Within HSE06, a thin (10-10)-oriented layer of Sc3Ru2NiSn3 (≈13-Å-thick layer with the outermost Sc substituted by Hf, indices in the ordered crystal's lattice basis) is found to have a calculated E_g of 0.0 eV.

the BaRh4Sn6(001) surface (space group I-42m, No. 121) (4.8 Å thick film) was studied in optB88-vdW, where its E_vac − E_F equals 4.6 eV.

Within r2SCAN+SOC, Pt3B2 (space group R-3c, No. 167) is found to have an E_f of -0.2 eV atom⁻¹.

Within r2SCAN, a neutral W-on-Ta antisite (site 3 of 3) in Ta5WMo6 (space group Immm) (24-atom cell, from the pure elements) is found to have an E_form of 0.2 eV.

An iron-for-nickel substitution in NiCuAl3 (space group P3m1, No. 156) (with 25% iron) was studied in optB88-vdW, where its density of electronic states g(E) within roughly 0.4 eV on either side of the Fermi level equals 0.271 states/eV per atom.

Within LDA, a palladium-for-ruthenium substitution (site 1 of 2) in Ru3Rh2CoAl6 (space group C2/m, No. 12) (1 of 6 replaced) is found to have a density of electronic states g(E) within roughly 0.4 eV on either side of the Fermi level of 0.321 states/eV per atom.

A gallium-for-arsenic substitution (6-fold site) in monoclinic arsenic telluride (1 of 12 replaced) was studied in GW (G0W0 from r2SCAN), where its calculated largest gap near E_F equals 0.499 eV and its calculated highest occupied to lowest unoccupied eigenvalue gap equals 0.499 eV. As measured, undoped As2Te3 (monoclinic, C2/m) has a band gap of 1.0 eV (0 K).

Within HSE06, an indium-for-molybdenum substitution in Chevrel-phase Mo3S4 (1 of 12 replaced) (remark: doubtful: it includes the strain energy of another functional's geometry) is found to have an energy of substitution of 2.3 eV.

Within SG4, a thin (110)-oriented layer of MgRuGa (ca. 14 Å thick, outermost gallium exchanged for aluminum) is found to have an E_vac − E_F of 4.2 eV.

Within HSE06, a phosphorus-for-oxygen substitution in ReOCl4 (space group I4, No. 79) (1 of 5 replaced) is found to have a calculated largest gap near E_F of 1.809 eV, a calculated highest occupied to lowest unoccupied eigenvalue gap of 1.809 eV, a net μ_spin per cell of 4 μ_B and a maximum site-projected spin moment of 0.403 μ_B.

Within LDA, a neutral vacancy on the nitrogen sublattice (next to 3 Nb and 3 Ti) in TiNb3C2N2 (space group R3m, No. 160) (supercell size: 32 atoms) is found to have a density of electronic states g(E) within roughly 0.4 eV on either side of the Fermi level of 0.349 states/eV per atom.

Within optB88-vdW, a neutral Pt-on-Se antisite (site 2 of 3) in Pt3TeS2Se3 (space group P3m1) (36-atom cell, from the pure elements) (remark: doubtful: it includes the strain energy of another functional's geometry) is found to have an E_form of 1.0 eV.

Ca2RhPdN (space group P4/mmm, No. 123) was studied in optPBE-vdW, where its density of electronic states g(E) within roughly 0.4 eV on either side of the Fermi level equals 0.441 states/eV per atom.

A strontium-for-tantalum substitution in 6H-Ba4Ta2O9 (space group P63/m, No. 176) (1 of 4 replaced) was studied in r2SCAN+D3(BJ), where its net μ_spin per cell equals 3 μ_B and its maximum site-projected spin moment equals 0.948 μ_B.

Within rev-vdW-DF2, Ta3MoS7Se (space group R3m) is found to have a density of electronic states g(E) within roughly 0.4 eV on either side of the Fermi level of 0.523 states/eV per atom.

LiScTiRuO6 (space group P21, No. 4) was studied in PBEsol, where its E_f equals -2.5 eV atom⁻¹.

the HfAuZn4(11-20) surface (space group P6/mmm, No. 191) (6.4 Å thick film) was studied in PBEsol, where its E_vac − E_F equals 4.5 eV.

Within PBEsol, the MnGe2(100) surface (space group I4/mcm, No. 140) (11.7 Å thick film) is found to have a γ_surf of 1.9 J m-2.

the Y2Ni2Sn(100) surface (space group P4/mbm, No. 127) (10.9 Å thick film) was studied in PBEsol, where its density of electronic states g(E) within roughly 0.2 eV on either side of the Fermi level equals 0.558 states/eV per atom.

Within MACE-MPA-0+D3(BJ) (machine-learned potential), USOCl2 (space group R3m, No. 160) is found to have a volume per atom of 24 Å^3/atom.

Lu substituting for Ca (4-fold site) in Ca2LaTaO6 (space group Pc) (1 in 8) was studied in r2SCAN, where its cell parameter a equals 5.653 Å, its b equals 5.892 Å, its lattice parameter c equals 9.897 Å, its average distance from the impurity site to the 4 nearest atoms equals 2.265 Å and its relative change in mean atomic volume equals -0.569 %.

Within WC, M-yttrium niobate is found to have a calculated largest gap near E_F of 3.583 eV and a calculated highest occupied to lowest unoccupied eigenvalue gap of 3.583 eV. Measurements on YNbO4 (C2/c) find an optical gap of 4.3 eV (luminescence excitation spectrum).

Within SCAN+rVV10, a manganese-for-scandium substitution in NiAs-type scandium monotelluride (1 of 18 replaced) (remark: doubtful) is found to have a net μ_spin per cell of 3.204 μ_B.

ordered W0.5Mo0.5S0.5Se1.5 (space group Pmm2, No. 25) was studied in r2SCAN+D3(BJ), where its cell parameter a equals 3.270 Å, its b equals 12.90 Å and its lattice parameter c equals 5.654 Å.